DFT results

## Si(111) with every top Si atom bearing a single H, etch step (*Si)SiF3 + HF(g) + H2O(g) → *SiH + H2O(g) + SiF4(g) (HF breaking the last Si-Si back bond, with H2O as the proton's relay; once the site has reacted with 2 HF), 1.15 nm² cell
HSE06-D3(BJ)//r2SCAN+rVV10 with a ωB97M-V cluster correction results
remark: not checked against measurements; a better way to the gas may need less; the product probably lies well above its usual form
desorption energy of the two gaseous products together: 0.56 eV

## amorphous SiO$_2$ slab with an areal density of 4.1 OH per nm², etch step (*O)3Si(OH) + HF(g) + MeOH(g) → (*O)3SiF + CH3OH(g) + H2O(g) (HF replacing OH, with MeOH as the proton's relay), at a site where one Si atom starts bonded to O at 1.59, O at 1.61, O at 1.64, O at 1.65 Å, 1.45 nm² cell
RPBE//r2SCAN+rVV10 results
remark: not checked against measurements; a better way to the gas may need less; one patch of a glass that a learned potential made; one site of one small amorphous model; the surface is metastable, as it has a lower form
desorption energy of the two gaseous products together: 0.07 eV